{"formula": "Nb4MnC2S4", "sg": "P2/m", "case": "+2% uniaxial strain along [100]", "xc": "PBEsol", "calculated band-gap energy [eV]": 0.00}
{"formula": "ordered Hf0.75Ti0.25O2", "sg": "Cmmm", "xc": "r²SCAN", "unit-cell parameter a [Å]": 7.031, "unit cell dimension b [Å]": 9.962, "c-axis lattice parameter [Å]": 3.529, "calculated density [g/cm^3]": 9.557, "mean nearest-neighbour (NN) spacing [Å]": 2.133}
{"formula": "V6PbGe", "sg": "P-6m2", "xc": "PET-OMAD-S (machine-learned potential)", "remark": "without LO-TO splitting", "maximum zone-center phonon frequency (no LO-TO splitting) [1/cm]": 297}
{"formula": "ScInGa2O6", "sg": "R3", "xc": "mBJ", "electron effective mass [mₑ]": 0.40}
{"formula": "SrSb2Cr2O8", "sg": "R-3", "xc": "PBE+U", "formation energy [eV per atom]": -2.10}
{"formula": "CaEu2Al3Ge3", "sg": "P63/mmc", "xc": "PBE+U", "formation energy [eV per atom]": -0.49}
{"formula": "LaBiAl2O6", "sg": "R32", "case": "-1.5% biaxial strain in the (0001) plane", "xc": "PBE", "calculated direct band gap [eV]": 2.858}
{"formula": "Mo9PtRuCu", "sg": "P4mm", "xc": "PBE", "remark": "doubtful: it includes the strain energy of another functional's geometry", "formation energy [eV per atom]": 0.12}